Simulation summary

| Compound | Symmetry | System | Method | Remark | Result |
|---|---|---|---|---|---|
| alpha-quartz SiO2 | P3221 | Zr on Si's site next to a vacancy of Si, net spin 0 μB at charge 0 and 1 μB at charge -1 | r2SCAN meta-GGA | a lower electronic state was found; the carrier changes its orbital on the way; one vibration describes it poorly; such barriers missed their lab check, and real ones can be far lower | classical hole capture barrier at charge -1 from the configuration coordinate diagram 0.00 eV |
| ferroelectric orthorhombic HfO$_{2}$ | - | Mg$_{\mathrm{Hf}}$-N$_{\mathrm{O}}$ complex, charge state +2, 3-fold coordinated O site, C1 symmetry | RPBE at r2SCAN's lattice | - | mean separation of the defect's nitrogen atom from 2 neighbouring oxygen atoms 1.371 Å |
| cleavage of the Si–O bond by H$_{3}$PO$_{4}$ in water for the SiF$_{3}$-OSiH$_{3}$ cluster model of SiO$_{2}$ | - | with 1 more explicit water and 1 M etchant, adduct-forming associative path | ωB97M-V/SMD//B3LYP-D4 | this method missed its lab check | ΔG of the reactant complex vs. separated reactants (25 °C) 23.1 kJ mol⁻¹; relative free energy ΔG of the adduct IM1 at 25 °C (separated reactants taken as zero) 16.8 kJ mol⁻¹; Gibbs free energy of TS2 (Si–O bond formation) relative to the separated reactants at 25 °C 39.6 kJ mol⁻¹; Gibbs energy ΔG of the 2nd intermediate (addition complex) relative to the infinitely separated reactants at 25 °C 31.4 kJ mol⁻¹; ΔG(separated reactants → adduct IM3) at 25 °C 34.8 kJ mol⁻¹; Gibbs free energy change at 25 °C from the separated reactants to transition state 4 (H-transfer step) 43.7 kJ mol⁻¹ |
| dangling bond on a Si atom with two Si-Ge bonds and one Si-O bond near the interface of a HfO$_{2}$/SiO$_{2}$ gate stack on Si$_{0.75}$Ge$_{0.25}$(001) pseudomorphically strained to Si | - | 0.4 Å into the Si0.75Ge0.25 from interface 4, the lower (001) face of Si0.75Ge0.25 against SiO2, total charge 0, reaction: Si• + HF → Si-F + H | HISS | one path at one site in one model; the molecule starts bonded to another atom; the released atom ends up bonded, not free; an end point may not be fully relaxed; the path dips below its start; not checked against measurements | initial-state energy, E$_{IS}$, with the lone neutral dangling bond and HF in the gas phase as the energy zero -0.66 eV |